SiGe3H, sheet, with Br for the outermost H; DFT (PBEsol); E_vac − E_CBM: 5.15 eV
Pb4S3Se (R-3m), (10-10) surface, 6.2 Å film; SCAN; E_vac − E_CBM: 4.33 eV
rhombohedral Br2Pb (R-3m), free-standing 2D crystal, 2 layers; rVV10; E_vac − E_CBM: 4.52 eV
BN (P-6m2), sheet, 2 layers; HSE06@PBE (remark: doubtful); E_vac − E_CBM: 0.96 eV; vs measured: BN (cubic, F-43m): electron affinity -0.3 eV